Computed values

Calculations on CdSe3TeZn3 (Cm) (under uniaxial strain of +3% in the [001] direction) with MACE-MPA-0 (machine-learned potential) yield a volume of 27.1 Å³ per atom.

With LDA, we obtain for Hg5Se4Te (R3m) a volume of 29.3 Å³ per atom.

With r2SCAN+SOC, we obtain for Ta5Nb3Pt4 (I4mm) a volume of 17.1 Å³ per atom.

Calculations on Ag5BrI4 (I4/mmm) (-2% biaxial strain in the (110) plane) with GGA-PBEsol yield a volume of 25.5 Å³ per atom.

Calculations on RuTaW2 (Pm) with GGA-PBEsol yield a volume of 15.6 Å³ per atom.

With HSE06, we obtain for CaGePt2Ti (I-4m2) a volume of 18.9 Å³ per atom.

With SG4, we obtain for Mg2Pd3Si (R-3m) a volume of 15.7 Å³ per atom.

With SCAN, we obtain for CrAl4 (Im-3m) a volume of 18.0 Å³ per atom.

With rVV10, we obtain for Bi2STeCl2 (P3m1) a volume of 31.0 Å³ per atom.

Calculations on Hf2N2Ti (R-3m) with OFR2 yield a volume of 12.8 Å³ per atom.

With r²SCAN, we obtain for Cu2Ga2ScZr (P-6m2) a volume of 16.5 Å³ per atom.

Calculations on PdSe2Br6 (P-1) (at 1 GPa) with rVV10 yield a volume of 28.8 Å³ per atom.

Calculations on CaIn2O6Sn (R3) with LDA yield a volume of 12.8 Å³ per atom.

Calculations on AlCuZr2 (Pmmm) with SCAN yield a volume of 18.0 Å³ per atom.

With PET-MAD-S 1.6 (machine-learned potential), we obtain for Al2NbV (I4/mmm) a volume of 15.4 Å³ per atom.

Calculations on AuCuIn2Se4 (I-4) with SCAN+rVV10 yield a volume of 25.4 Å³ per atom.